- InGa3Se2S2 (space group P3m1): PBE+D3(BJ) a 3.752 Å, length of lattice vector c 15.79 Å
- CdZnSeTe (space group R3m): r²SCAN a 4.332 Å, length of lattice vector c 21.18 Å